K40Cu7GaO16Se8 (Imm2) / HSEsol / cell volume per atom 27 Å³/atom
15R-SiC (R3m) / r²SCAN / electron density-of-states effective mass 2.26 m_0 / hole DOS mass 2.07 m_0 / minimum interband spacing to the next-higher band over near-edge electron states 0.57 eV / electron effective mass in the lightest direction 0.34 m_0 / effective electron mass m_n* in the direction of largest mass 7.38 m_0 / energy separation between the CBM and the opposite-spin conduction band edge 0.00 eV [expt.: electron mass = 1 m_e (15R)]
Mg2Be2Te3Se (C2) / r²SCAN+rVV10 / ρ 4.26 g/cm³ / E_hull (compound itself excluded from the hull) 59 meV atom⁻¹ / cohesive energy (E_coh) 3.51 eV/atom
CuSi2P3 (Imm2) / r²SCAN / ρ 3.30 g/cm³ / E_hull (compound itself excluded from the hull) 5 meV atom⁻¹ / cohesive energy (E_coh) 4.17 eV/atom / density of states at the Fermi energy 0.05 per eV per atom
Be2Ge2AsP3 (C2, no. 5) / G0W0 with spin-orbit coupling / calculated band-gap energy 1.6 eV
Ac3InN(110) surface (Pm-3m, no. 221) / r²SCAN / surface energy γ 0.8 J/m2
Hf3TlB5 (P-6m2) / r²SCAN / cell volume per atom 12 Å³/atom
Cu2CdSnSeS3 (Cm, no. 8) / HSE / calculated E_g (direct) 0.97 eV